Calculated properties

formula	space group	system	method	remark	result
monolayer GaSe-type InTe on a polar α-In2Se3-type Ga2Se3 monolayer	-	√3×√3 on 2×2 cells, rotated by 30°, the polar layer strained to fit, as the polar layer's dipole switches from away from GaSe-type InTe to toward it	r²SCAN+rVV10	not checked against measurements	ΔE/A 0.73 meV/Å^2; change in the electric potential rise from the lower to the upper vacuum region 2.534 V; change in the valence band offset (GaSe-type InTe's edge minus the polar layer's) -1.218 eV; change in the conduction band offset (GaSe-type InTe's edge minus the polar layer's) -1.233 eV; change in the mean electrostatic potential at GaSe-type InTe's atoms relative to the polar layer's 1.225 V
a-MgSiO3	-	one Ne atom, at one cell's bottleneck, in a ring of 3 Mg, 3 Si and 6 O atoms, centred 1.63 Å from the nearest atom of the undisturbed glass, closest contact Ne to O 2.33 Å, at the transition state	r²SCAN+rVV10	a learned potential made the glass; bonds of the glass change	atoms-in-molecules (AIM) charge on neon -0.05 e; maximum host-atom displacement 1.47 angstrom; strain energy E_strain of the host glass 1.25 eV
intermetallic CuAl2	I4/mcm	La substitutional on Al (LaAl), rich limits from the elemental reference phases or the onset of spontaneous vacancy formation, neglecting secondary compound phases	PBEsol on r²SCAN geometries	not checked against measurements	La impurity formation energy in the Cu-rich limit, referenced to bulk La -0.13 eV; La impurity formation energy in the Al-rich limit, referenced to bulk La 0.13 eV
the reaction H2* → 2 H* on Ru/Si-terminated CsCl-type RuSi(110) precovered with 14.4 H per nm²	-	0.97 nm² cell	r²SCAN+rVV10//rev-vdW-DF2	the same calculation in rev-vdW-DF2 missed its lab check on clean surfaces' barriers; getting through the layer probably has a higher barrier; it binds differently on the clean surface; the top lies below the separated reactants or products	transition-state destabilisation relative to the clean surface, both energies referenced to the gas (positive = less stable) 0.18 eV
gas-phase protolysis Cu(P(CH3)3)(acac) + HI → Cu(P(CH3)3)I + Hacac	-	Hacac: acetylacetone (enol), acac: acetylacetonate	ωB97X-D3(BJ)	-	ΔS_r(T = 298 K, P = 1 bar) 15.2 J/(mol K); ΔZPE of reaction 16.4 kJ/mol
Si2H6* scission to SiH3SiH2* + H* on Si-terminated CoSi2 (111) precovered by 4.0 C5H5 (Cp) nm⁻²	-	surface cell area 1.49 nm²	harmonic transition-state theory on r²SCAN+rVV10//rev-vdW-DF2	the same calculation in rev-vdW-DF2 missed its lab check on clean surfaces' barriers; the layer has a lower arrangement that the search missed	log10 k_fwd (s⁻¹) at 200 °C 1.7; log10 k_fwd (s⁻¹) at 300 °C 3.4; log10 k_fwd (s⁻¹) at 400 °C 4.7; log₁₀ of the reaction probability per gas-surface collision at 300 °C, without blocking by the layer -8.5
amorphous ZrO2 on amorphous Al2O3	-	Zr atom (bonded to 6 O at 2.06 to 2.26 Å; 2.4 Å from the defect's centre; 4.7 Å into the amorphous ZrO2 from the interface) at an O vacancy (charge +2; 5.7 Å into the amorphous ZrO2 from the interface) in a stack	r²SCAN ΔSCF on HSE06 geometries	atoms' shifts narrowly missed their lab check; one small model of the interface; includes a wider rearrangement of the stack	Zr 3d CLS vs. the same atom with the defect absent 0.47 eV
4H-SiC	P63mc	Be on Si's site next to Ge on Si's site, 4H polytype, charge -1, spin 1/2, on the hexagonal site of Si and the hexagonal site of Si, about C1 symmetry, nucleus: C with 4 Si at 1.88 to 1.90 Å, 2.97 Å from the atom with the most spin, mean of 2 alike	HSE06	-	¹³C hyperfine A-tensor eigenvalue closest to zero 6.17 MHz; intermediate-magnitude principal value of the ¹³C hyperfine tensor 6.46 MHz; ¹³C hyperfine principal value A_zz (largest in magnitude) 18.6 MHz; core-polarization correction to the ¹³C Fermi-contact hyperfine coupling -4.29 MHz
wurtzite AlN	P6_3mc	Zn substitutional on Al complexed with a Hf substitutional on Al (ZnAl–HfAl), charge -1, spin 1/2, about Cs symmetry, nucleus: Hf with 5 N at 2.04 to 2.90 Å, part of the defect and with the most spin	PBEsol on HSE06 geometries	-	∫(ρ↑ − ρ↓) dV over the atom's Voronoi cell 0.263 electrons
non-crystalline SiOₓ of composition x = 1.75 (Si40O70 cell)	-	reaction Si-O + HBr → Si-Br + H-O of one molecule with one Si-O bond, scission of a representative 1.63 Å bond, with 4 O around the attacked silicon and 2 Si subtending 137° at the leaving oxygen	r²SCAN+rVV10	barely checked against measurements; the glass is a bond-switching model; probably about 0.2 eV too low, to judge by coupled cluster on molecules	E_TS (vs. free gas + empty glass) 1.51 eV; E_act with respect to the molecule's most favorable state next to the bond 1.67 eV
Pca2₁ Hf0.75Zr0.25O2 with 12.5% Ga on cation sites, compensated by vacancies on 3.12% of O sites	-	zero external stress, single Hf21Zr7Ga4O62 SQS cell, lowest-lying free (unconstrained) switching path found, 32-f.u. cell	HSE06 on r²SCAN+rVV10 geometries	not checked against measurements	barrier height for polarization switching 50.7 meV per formula unit
O on N's site with added H near the interface of Al2O3 on GaN(0001)	-	6.2 Å into the GaN from interface 2, the N face, (000-1), of GaN against Al2O3	HSE06	one site in one model; the passivant doesn't stay bonded at the defect	integrated spin density in charge state 0 0.00 Bohr magnetons
β-phase Ga2O3(-201) with an amorphous Al2O3 overlayer	-	O atom (bonded to 3 Al at 1.71 to 1.95 Å; 2.1 Å from the defect's centre; 0.9 Å into the amorphous Al2O3 from the interface) at an O vacancy (charge +2; 1.9 Å into the amorphous Al2O3 from the interface) in a stack	HSE06 ΔSCF	atoms' shifts narrowly missed their lab check; one small model of the interface; the glass has partly ordered; includes this model's interface dipole	E_B shift of O 1s referenced to the mean line in β-Ga2O3 without the defect 0.83 eV
aqueous Si–N bond cleavage in Si(OH)2F-NHSiH3 (Si3N4 cluster model) by H2O with the assistance of NH3	-	with 3 extra explicit water molecules and 1 M etchant, via an associative route	r²SCAN-D4/SMD//B3LYP-D4	this method missed its lab check; ωB97M-V's Si-N barriers are far below those from measured etch rates	ΔG‡(25 °C, largest rise from reactants or any earlier minimum) 34.5 kJ/mol; log10 of the pseudo-first-order Eyring rate constant per bond in s⁻¹ at 25 °C and 1 mol/L etchant 6.7
the reaction Rh(acac)3* + O* → Rh(acac)2* + CH3C(O)2CHC(CH3)O* on Rh(211)	-	acac: acetylacetonate	RPBE//rev-vdW-DF2	only an estimate, as no saddle converged	barrier height from the separately adsorbed reactants 3.79 eV
a Si dangling bond (backed by two Si and one O) near the interface of Al2O3 on Si(001)	-	0.6 Å into the Si from interface 2, the lower (001) face of Si against Al2O3, total charge 0, reaction: Si• + NH3 → Si-NH2 + H	RPBE	one path at one site in one model; the bonds that change differ from those named; the released atom ends up bonded, not free; not checked against measurements	E_a,rev 0.87 eV